Task: estimate the AM05 result for SrHfS3 (P4mm).
Answer: electron effective mass 0.24 electron masses

Task: estimate the r²SCAN result for potassium hexabromoselenate(IV) (Fm-3m).
Answer: electron effective mass 0.36 electron masses

Q: What does PBE give for AlInSb2 (P3m1) (in the GaAlSb2 lattice)?
A: The electron effective mass is 0.17 electron masses.

Q: What does PBEsol give for Ti2ZrHfO8 (Pm) (uniaxial strain ∥ [010]: +3%)?
A: The electron effective mass is 1.36 electron masses.

Q: What does revPBE+D3(BJ) give for AlB3N4 (Imm2)?
A: The electron effective mass is 0.67 electron masses.

Q: What does LAK give for Tl6SiGeF14 (Cmmm) (under 6 GPa)?
A: The electron effective mass is 0.48 electron masses.

Task: estimate the r²SCAN result for Be3BaO4 (P-62c).
Answer: electron effective mass 0.52 electron masses

Q: What does r²SCAN give for AgNaBr2 (P3m1) (in the NaAgCl2 lattice)?
A: The electron effective mass is 0.30 electron masses.